Formula, Symmetry, Functional, Result
Fe5Pt4Ni7, Pmmm, r2SCAN-L, density of states within about 0.4 eV of the Fermi energy 0.790 states/eV per atom; spin polarisation in the vicinity of the Fermi level -58.14 %; maximum atom-resolved spin moment 3.080 μB
Lu4Co2Sn5, No. 12, PBEsol, density of states within about 0.4 eV of the Fermi energy 0.601 states/eV per atom